Compound & Case & Method & N↑ − N↓ in the atom's Voronoi cell [electrons] \\
\hline
alpha-quartz SiO$_{2}$ & S-Mg pair (S$_{\mathrm{O}}$–Mg$_{\mathrm{Si}}$), charge -1, spin 1/2, about C1 symmetry, nucleus: Si with 3 O at 1.61 Å and 1 S at 2.08 Å, 2.08 Å from the atom with the most spin & r²SCAN on HSE06 geometries & 0.016 \\
zinc-blende Si$_{0.5}$Ge$_{0.5}$ & Fe on the Si site (Fe$_{\mathrm{Si}}$), an ordered alloy, charge -2, spin 2, about Td symmetry, nucleus: Si with 4 Ge at 2.39 to 2.41 Å, 7.87 Å from the atom with the most spin, mean of 12 alike & r²SCAN on HSE06 geometries & 0.002 \\